DFT results

HSE06 with spin-orbit coupling where it matters, averaged at 300 K, over all directions run on CuAl3P2Se2 [P-4m2] finished: mean hole mass in HSE06 = 1.15 mₑ
r²SCAN run on CoZr2PTe2 [R-3m] finished: largest atomic moment = 1.63 μB, magnetisation = 0.00 T, size of the spin polarisation at Fermi level = 0.00 %, lead of parallel spins over the best other order = -31 meV per magnetic atom
r²SCAN run on MgPtIn [F-43m] finished: bulk modulus = 93 GPa
r²SCAN run on chalcopyrite MgSnAs2 finished: density = 4.40 g/cm³, energy above competing phases = -40 meV/atom, cohesive energy = 3.09 eV/atom
r²SCAN run on Ca2PbZrO6 [R-3] finished: net moment = 0.0 μB/atom
r²SCAN run on WFe42Ge13As2 [I4mm] (remark: the magnetic order is undecided) finished: largest atomic moment = 2.81 μB, magnetisation = 1.75 T, size of the spin polarisation at Fermi level = 4 %, lead of parallel spins over the best other order = 0.0 meV per magnetic atom
r2SCAN+rVV10 run on NaLa2CoZnB [P4/nmm] finished: largest atomic moment = 0.06 μB, magnetisation = 0.01 T, size of the spin polarisation at Fermi level = 0.00 %
HSE run on LiMn11Ge11O32(SO4) [P1] (remark: the magnetic order is undecided) finished: largest atomic moment = 4.25 μB, magnetisation = 0.38 T, lead of parallel spins over the best other order = -8 meV per magnetic atom
r²SCAN run on alpha-Bi2O3 [P21/c] finished: electronic permittivity by r2SCAN = 5.92
r2SCAN+U run on Mg11Mo12O48 [P-1] finished: shear modulus = 36 GPa, Young's modulus = 88 GPa
r2SCAN+rVV10 run on Ge31TcTe8Se24 [R3m] finished: bulk modulus = 38 GPa
r²SCAN run on Nb2Ru5SiB2 [P4/mbm] finished: density = 9.85 g/cm³, energy above competing phases = -128 meV/atom, cohesive energy = 6.79 eV/atom, states at Fermi level = 0.33 per eV per atom